{"formula": "PtPd₂IrSi₄", "sg": "No. 6", "xc": "SevenNet-l3i5 (machine-learned potential)", "lowest optical phonon at the zone centre (negative if imaginary) [cm⁻¹]": 32.46}
{"formula": "1T-HfS₂", "sg": "No. 164", "case": "+1% [11̄00] uniaxial strain", "xc": "GLLB-SC", "theoretical band gap [eV]": 1.81, "experiment": "unstrained HfS2 (P-3m1): band gap 1.9 eV"}
{"formula": "Zn₅Se₂Te₃", "sg": "No. 160", "case": "(101̄0)-plane biaxial strain: +1%", "xc": "SevenNet-0+D3(BJ) (machine-learned potential)", "volume [Å³ per atom]": 26.1}
{"formula": "MoCu₅", "sg": "No. 182", "xc": "DFT-PBE", "energy of formation [eV per atom]": 0.29}
{"formula": "Zn₆B₂C₃O₃", "sg": "No. 25", "xc": "DFT (LDA)", "volume [Å³ per atom]": 11.0}
{"formula": "CuZnPI", "sg": "No. 25", "case": "at 1 gigapascals", "xc": "DFT-r2SCAN", "lattice constant a [Å]": 3.684, "lattice constant b [Å]": 4.071, "lattice constant c [Å]": 6.131, "density [g/cm³]": 5.180, "mean distance to the nearest neighbour [Å]": 2.365}
{"formula": "Au2AgSb", "sg": "P-6m2", "xc": "PET-OMat-S (machine-learned potential)", "elastic constant C44 [GPa]": 24.77, "Poisson's ratio (Hill average)": 0.439}
{"formula": "LaCuGe", "sg": "P63/mmc", "xc": "DFT-PBEsol", "volume [Å³ per atom]": 21.2}
{"formula": "cubic SrTiO₃", "case": "uniaxial ε_[001] = +3%, ε⊥ = 0", "xc": "GW (G₀W₀@PBE)", "theoretical band gap [eV]": 3.04, "experiment": "unstrained SrTiO3 (cubic perovskite, Pm-3m): band gap 3.2 eV"}
{"formula": "LaAl₃C₃", "sg": "No. 194", "xc": "DFT-PBEsol", "density of states within about 0.4 eV of the Fermi level [states/eV per atom]": 0.181, "shear modulus (Hill average) [GPa]": 118.6, "Young's modulus (Hill average) [GPa]": 281.0, "elastic constant C11 [GPa]": 292.6, "elastic constant C12 [GPa]": 74.38, "elastic constant C13 [GPa]": 70.76}
{"formula": "CuAu-ordered Ga₂PAs", "xc": "DFT-PBE", "volume [Å³ per atom]": 22.4}
{"formula": "TaTi₂SnSe₈", "sg": "No. 10", "xc": "r2SCAN+D3(BJ)", "remark": "doubtful", "density of states within about 0.4 eV of the Fermi level [states/eV per atom]": 0.289}